Simulation summary

Formula, Symmetry, System, Method, Remark, Result
Zn3STe2, P3m1, +1% uniaxial strain along [1-100], SevenNet-0+D3(BJ) (machine-learned potential), -, volume 25.3 Å³ per atom
CrRu8, "I4/mmm, no. 139", -, GAM, -, density of states within about 0.2 eV of the Fermi level 1.286 states/eV per atom
Ga4CO4, "Cmc2_1, no. 36", -, SevenNet-l3i5 (machine-learned potential), -, lowest optical phonon at the zone centre (negative if imaginary) 88.43 cm⁻¹
RbKSc2P2O, "I4mm, no. 107", -, DFT-HSE06, -, theoretical band gap 0.69 eV
V2GeO6, "C2/m, no. 12", FM spin arrangement, DFT-PBEsol, -, spin polarisation near the Fermi level 91.39 %; largest spin moment on one atom 0.778 μB
CuAg5Sn2, "Pm, no. 6", under uniaxial strain of -0.5% in the [001] direction, DFT-r2SCAN, -, longest distance from Ag to its first shell of neighbours 3.050 Å
Ti4CrMoCo2, P4/mmm, -, MS-B86bl, -, volume 14.3 Å³ per atom
HfTiFe3Sb2, R3m, -, revTPSS, -, formation energy -0.44 eV per atom
InGa6As4Sb3, "Cm, no. 8", -, PET-OMat-S (machine-learned potential), -, elastic Debye temperature 266.1 K
W2TiS5Te, "Cm, no. 8", biaxially strained by +0.5% in the (001) plane, GFN1-xTB (tight binding), doubtful: it relaxed to a cell whose proportions differ from the given one's by over 8%, theoretical band gap 0.03 eV
Lu2C, "P-3m1, no. 164", -, DFT-r2SCAN, -, volume 20.9 Å³ per atom
BaGe6, "Cmcm, no. 63", -, r²SCAN+rVV10, -, density of states within about 0.4 eV of the Fermi level 0.247 states/eV per atom
UAg2, Cmcm, -, DFT-r2SCAN, -, density of states within about 0.2 eV of the Fermi level 0.936 states/eV per atom; spin polarisation near the Fermi level 43.42 %; largest spin moment on one atom 2.914 μB
HfVSnS6, "P3m1, no. 156", spins antiparallel between neighbouring (10-10) planes, rev-vdW-DF2, -, density 4.802 g/cm³; mean distance to the nearest neighbour 2.498 Å
Sr3Ga2As4, C2/c, -0.8% biaxial strain in the (100) plane, PET-OMAD-S+D3(BJ) (machine-learned potential), -, volume 24.9 Å³ per atom
Ti2Co3Ni2Al3, P4mm, -, PBEsol+SOC, -, theoretical band gap 0.00 eV